GaH5K2 in No. 123 | r²SCAN | electron effective mass 0.41 electron masses